According to HSE06, the Hᵢ-N_{O} complex in tetragonal HfSiO₄ (#141) (charge -1, spin 1/2, about C1 symmetry, nucleus: Hf with 8 O at 2.18 to 2.31 Å, with the most spin) (remark: hardly checked against measurements for such a metal; this charge is never the stable one; the orbital term is left out, and may be large; the isotropic part lacks core polarization) has a ¹⁷⁷Hf isotropic hyperfine parameter a_iso of -132 MHz and a ¹⁷⁷Hf anisotropic hyperfine parameter b (A∥ = a + 2b) of -19.1 MHz.

At the DD-PBE0 on HSE06 geometries level, the Hᵢ-F_{O} complex in monoclinic ordered Hf₀.₅Zr₀.₅O₂ (#7) (polar orthorhombic phase, Hf and Zr in alternate (001) planes, charge +1, spin 1/2, on the O site with 1 Hf and 2 Zr at a mean 2.11 Å, about C1 symmetry, nucleus: Hf with 7 O at 2.04 to 2.27 Å, 3.22 Å from the atom with the most spin) (remark: hardly checked against measurements for such a metal; this charge is never the stable one; the isotropic part lacks core polarization) shows a ¹⁷⁷Hf isotropic hyperfine parameter a_iso of -7.24 MHz and a ¹⁷⁷Hf anisotropic hyperfine parameter b (A∥ = a + 2b) of 3.37 MHz.

According to r²SCAN on HSE06 geometries, the Niᵢ defect in monoclinic HfO₂ (#14) (charge +1, spin 1/2, about Ci symmetry, nucleus: Hf with 7 O at 2.08 to 2.24 Å and 1 Ni at 2.48 Å, 2.48 Å from the atom with the most spin, mean of 2 alike) (remark: hardly checked against measurements for such a metal; the isotropic part lacks core polarization) has a ¹⁷⁷Hf isotropic hyperfine parameter a_iso of -8.69 MHz and a ¹⁷⁷Hf anisotropic hyperfine parameter b (A∥ = a + 2b) of -0.65 MHz.